First-principles data

When Re on Si's site in α-quartz SiO2 in P3221 (charge -1, spin 2, about C2 symmetry, nucleus: O with 2 Si at 1.62 to 1.63 Å, 4.28 Å from the atom with the most spin, mean of 2 alike) is calculated with DFT-HSE06 (remark: the ground state is unsure), the a_iso(¹⁷O) is -0.70 MHz, the electron–nuclear dipolar coupling constant T for ¹⁷O (A∥ = A_iso + 2T) is -0.32 MHz, the nuclear quadrupole coupling constant of ¹⁷O is -4.69 MHz, the asymmetry parameter η is 0.37, the N↑ − N↓ in the atom's Voronoi cell is 0.006 electrons and the p-projected spin magnetization within the atom's PAW sphere is 0.004 electrons.

We ran r2SCAN on HSE06 geometries on Ruᵢ in m-hafnia (charge +2, spin 1, about Ci symmetry, nucleus: O with 1 Ru at 2.00 Å and 3 Hf at 2.12 to 2.22 Å, 2.0 Å from the atom with the most spin, mean of 2 alike) (remark: the ground state is unsure; in a test radical the isotropic part was over 25% off the all-electron value) and found that its a_iso(¹⁷O) is -4.73 MHz and its electron–nuclear dipolar coupling constant T for ¹⁷O (A∥ = A_iso + 2T) is -3.05 MHz.